crystal	space group	system	method	remark	result	experiment
VTiBa2S6	P-3m1	+1.5% biaxial strain in (11-20), no Poisson relaxation	PBEsol	doubtful	DOS near E_F (about ±0.2 eV) 0.305 states/eV per atom	-
VTl2CS	P-6m2	without spin polarization	PW91	-	DOS near E_F (about ±0.4 eV) 0.645 states/eV per atom; relative energy vs. FM start 78.05 meV per V atom	-
SrSi2 (strontium disilicide)	I4/mmm	-	LDA	-	DOS near E_F (about ±0.2 eV) 0.440 states/eV per atom; mean Fermi velocity ⟨v_F⟩ 5.154 10⁵ m/s	-
B2 caesium hydride	-	under +0.75% shear between [110] and [001]	PBE	-	directionally averaged hole effective mass (harmonic mean) 0.483 m_0; energy relative to the unstrained structure 0.012 meV atom⁻¹; tangential stress 0.028 GPa	-
BiTiO3	Pm-3m	-	PBEsol	-	volume per atom 12 Å^3/atom	-
FeTi2S4	C2/m	+2% biaxial strain in the (001) plane	LDA	doubtful: the average over energy may be far from the value at the Fermi level itself, and can even change the other way	DOS near E_F (about ±0.2 eV) 0.534 states/eV per atom	-
SnGeSb4Te8	-	ultrathin sheet, in-plane uniaxial ε = +1.6%, ⊥ shortest lattice translation, other dimensions kept constant	PBE+D3(BJ)	doubtful: the gap is so narrow that the bands may be crossed or inverted	calculated E_g (direct) 0.294 eV	-
Bi3Sb5	R3m	biaxially strained by -0.75% in the (0001) plane	PBE0	-	calculated E_g (direct) 0.992 eV	-
AlInPAs	P3m1	-	PET-MAD-S 1.6 (machine-learned potential)	-	lowest zone-center optical phonon frequency (negative if imaginary) 64.56 1/cm	-
rutile titanium(IV) oxide	P42/mnm	-	r2SCAN	-	lowest zone-center optical phonon frequency (negative if imaginary) 77.76 1/cm; mean electronic dielectric constant ε_∞ 6.997; orientationally averaged refractive index in the long-wavelength limit 2.645	electronic permittivity = 7 (rutile), refractive index = 2.616 (rutile, at 589 nm, lower of two principal indices)
VGaCSi	P3m1	-	PBE	-	E_form 0.6 eV atom⁻¹	-
PtSe	P63/mmc	-	PBEsol	-	crystal density 12.43 g/cm3; mean NN distance 2.649 Å; unit-cell edge length a 3.923 Å; unit-cell edge length c 5.496 Å; shortest Pt–X distance (X any atom) 2.649 Å	-
FeLi5Ge2O8	C2	-	PBE+U	-	magnetization M 0.3 μB/atom	-
Ti3NbSi2Ge2	Pmmm	at 2.5 gigapascals	PBE	-	DOS near E_F (about ±0.2 eV) 0.597 states/eV per atom	-
AlGa3P3Sb	Pmm2	-	PET-OMAD-S (machine-learned potential)	-	E_form -0.3 eV atom⁻¹	-
Sn2MgGeO4	Cm	-	MS2	doubtful	directionally averaged hole effective mass (harmonic mean) 2.433 m_0	-